Simulation summary

Task: estimate the HSE06-D3(BJ)//r2SCAN+rVV10 result for the ligand transfer F* + SnCl2 → Cl* + SnFCl, which hands Cl to a top Si atom (originally bonded to 3 O and 1 F) on α-cristobalite SiO2(101) with 4.9 × 10¹⁴ F atoms per cm² (1.63 nm² cell) (remark: r2SCAN+rVV10 missed its lab check on barriers; a lower path may exist).
Answer: barrier height measured from the adsorbed state 1.28 eV, apparent activation barrier relative to the separated reactants 0.69 eV, reverse activation energy from the adsorbed products 0.52 eV and overall barrier including desorption (largest rise from any state to a later one) 1.35 eV

Task: estimate the ωB97M-V//r2SCAN+rVV10 result for the reaction O-H* + CoCp(CO)2 → O-Co(CO)2* + CpH (first ligand exchange) on α-phase Al2O3(0001) surface after hydroxylation, with an areal density of bridging OH of 15.3 nm⁻² (1.37 nm² cell) (remark: r2SCAN+rVV10 missed its lab check on barriers).
Answer: ΔE‡ (from the adsorbed state) 3.00 eV, relative energy of the transition state (zero = separated reactants) 2.16 eV and reverse activation energy from the adsorbed products 0.35 eV

Q: What does rev-vdW-DF2//r2SCAN+rVV10 give for the etch step H2O2(g) → H2O (near the surface, with no covalent bond to it) + O (on the site's own Si and its neighbour H), with the surface's Si-H parted (the first reaction of H2O2 near the Si-Si back bond of (*Si)(*SiH)2SiH) on Si(110) with a monolayer of H (one on each outermost Si atom) (1.25 nm² cell) (remark: r2SCAN+rVV10 missed its lab check on barriers; another bond may react more easily)?
A: The barrier height ΔE‡ above the adsorbed pre-reaction complex is 0.63 eV, the transition state energy E_TS referenced to the free reactants is 0.43 eV, the activation energy of the reverse reaction is 4.67 eV and the overall reaction barrier, taken as the greatest climb from any state to one after it is 0.63 eV.

Task: estimate the rev-vdW-DF2//r2SCAN+rVV10 result for the reaction F* + H* → HF(g) (recombinative desorption) at an adatom and the nearest rest atom (Ge-F and Ge-H) on otherwise clean Ge(111)-2x2 adatom structure (1.66 nm² cell) (remark: r2SCAN+rVV10 missed its lab check on barriers).
Answer: activation energy 1.11 eV and reverse activation energy from the adsorbed products 0.50 eV

Task: estimate the HSE06-D3(BJ)//r2SCAN+rVV10 with a ωB97M-V cluster correction result for the reaction N-GaEt2* + N2H4 → N-GaEt(NHNH2)* + C2H6 (co-reactant's ligand exchange; following N-H* + GaEt3 → N-GaEt2* + C2H6; the grafted Ga is bonded to one N and one NH2 of the surface) on β-Si3N4(0001) surface with 6.0 NH2/nm² and 6.0 NH/nm² (1.50 nm² cell) (remark: r2SCAN+rVV10 missed its lab check on barriers).
Answer: intrinsic activation energy (adsorbed state to transition state) 1.89 eV, transition state energy E_TS referenced to the non-interacting reactants 1.35 eV and ΔE‡_rev (from an intermediate) 2.24 eV

Q: What does HSE06-D3(BJ)//r2SCAN+rVV10 give for the reaction O-H* + O-SiH3* → (O)2SiH2* + H2 (later ligand exchange; following O-H* + SiH3(NiPr2) → O-SiH3* + HNiPr2; the grafted Si is bonded to two O of the surface) on hydroxylated m-HfO2(-111) surface with 2.3 nm⁻² terminal and 2.3 nm⁻² bridging OH (1.31 nm² cell) (remark: r2SCAN+rVV10 missed its lab check on barriers; a higher saddle may lie on the way; the saddle covers only a later part of the step)?
A: The activation energy is 0.39 eV.

Q: What does r2SCAN+rVV10 give for the etch step F(g) → F (on its neighbour Ge), with none of the surface's bonds parted (the first reaction of F• near the Ge-Ge back bond of (*Ge)(*Si)GeF2; once the site has reacted with 1 F2) on Si0.5Ge0.5(100) 2×1 with a single F bonded to each dimer atom (near the site: one Ge atom starts bonded to Si at 2.37, Ge at 2.43, Ge at 2.44, Ge at 2.45 Å, 1.22 nm² cell) (remark: this method missed its lab check on barriers; another bond may react more easily; no saddle was found; one random arrangement of the alloy; semilocal DFT tends to lower or remove radicals' barriers)?
A: The forward activation energy, relative to the initial state (IS) is 0.00 eV.

Q: What does HSE06-D3(BJ)//r2SCAN+rVV10 give for the reaction GaCl(g) + NH2* → NH(GaHCl)* (insertion in a surface bond) at a surface Al atom on otherwise hydrogen-covered AlN(0001) surface (H on three top atoms in four, a neighbouring Al bears H, 1.00 nm² cell) (remark: not checked against measurements; a lower path may exist; the surface rearranged as it relaxed)?
A: The ΔE‡ (from the adsorbed state) is 2.67 eV and the relative energy of the transition state (zero = separated reactants) is 0.22 eV.

Task: estimate the rev-vdW-DF2 on r2SCAN+rVV10 geometries result for the reaction Si-O + NH3 → Si-NH2 + H-O of one molecule with one Si-O bond in amorphous Zn2SiO4 (at one 1.65 Å bond picked for a low product, with the attacked Si bonded to 4 O, and the leaving O to 1 Si and 2 Zn at angles of 119° and 123° to the bond) (remark: barely checked against measurements; a learned potential made the glass; other bonds change too; probably about 0.2 eV too low, to judge by coupled cluster on molecules; the search is unsure in glasses with a metal; includes the molecule's move from another atom, where it may react more easily).
Answer: reaction barrier measured from the molecule's most stable state beside the bond 0.14 eV

Task: estimate the HSE06-D3(BJ)//r2SCAN+rVV10 result for the reaction Ga(C2H5)3(g) → Ga(C2H5)2* + C2H5* (dissociative adsorption) at the two atoms of one dimer (bare As and bare As) on clean AlAs(001) with the c(4×4)β reconstruction (the dimer is the middle one of its block, 1.28 nm² cell) (remark: r2SCAN+rVV10 missed its lab check on barriers).
Answer: ΔE‡ (from the adsorbed state) 1.29 eV, relative energy of the transition state (zero = separated reactants) 0.27 eV and effective energy barrier (largest climb from any state to any later state on the path) 1.29 eV

Q: What does r2SCAN+rVV10 give for the etch step O2(g) → O (on 1 Mo and 1 S) + O (on 3 Mo) (O2 breaking its O-O bond) on single-layer MoS2 with one upper-sublayer S vacancy per 16 upper-sublayer S atoms (1.40 nm² cell) (remark: not checked against measurements; a lower path may exist; a spin crossing wasn't calculated)?
A: The barrier height ΔE‡ above the adsorbed pre-reaction complex is 1.05 eV, the transition state energy E_TS referenced to the free reactants is -1.18 eV and the activation energy of the reverse reaction is 2.72 eV.

Task: estimate the RPBE//r2SCAN+rVV10 result for the etch step *TaF2 + *F → TaF3(g) (the Ta is an adatom, and takes F from the terrace) on Ta(110) with 3.3 F per nm² on its terrace (1.23 nm² cell) (remark: not checked against measurements).
Answer: activation energy 1.06 eV and backward barrier from an intermediate 0.21 eV